Calculated properties

With r2SCAN, we obtain for Sn2CSi5 [Cmm2] (-0.75% uniaxial strain along [010]) a strain energy per atom of 0.553 meV/atom and an axial stress under uniaxial loading (tensile positive) of -1.141 GPa. With PBE, we obtain for ordered Hg0.5Mg0.5S [P3m1] (+2% uniaxial strain along [0001]) a strain energy per atom of 1.967 meV/atom and an axial stress under uniaxial loading (tensile positive) of 1.321 GPa. With r2SCAN, we obtain for K2TaNbO6 [R3m] (-4.5% biaxial strain in the (11-20) plane) (remark: doubtful) a strain energy per atom of 64.71 meV/atom. Calculations on WMo3S8 [P-6m2] (+1.5% uniaxial strain along [11-20], other dimensions held) with PET-OMAD-S+D3(BJ) (machine-learned potential) yield a strain energy per atom of 2.768 meV/atom and an axial stress under uniaxial loading (tensile positive) of 3.563 GPa. Calculations on Si2COS [Cc] (-1.6% uniaxial strain along [010]) with SevenNet-l3i5+D3(BJ) (machine-learned potential) yield a strain energy per atom of 0.768 meV/atom and an axial stress under uniaxial loading (tensile positive) of -0.985 GPa. Calculations on ordered InP0.5As0.5 [P-4m2] (+1.5% uniaxial strain along [001]) with LDA yield a strain energy per atom of 1.042 meV/atom and an axial stress under uniaxial loading (tensile positive) of 0.841 GPa. With PET-OMat-S (machine-learned potential), we obtain for CoPdNi2Ge4 [Pm] (-3.6% biaxial strain in the (001) plane, other dimensions held) a strain energy per atom of 40.97 meV/atom and a mean in-plane stress σ_∥ (positive = tensile) of -14.03 GPa. Calculations on Ge3As4 [I-43d] (-0.8% biaxial strain in the (001) plane) with r2SCAN yield a strain energy per atom of 0.441 meV/atom and a mean in-plane stress σ_∥ (positive = tensile) of -0.370 GPa.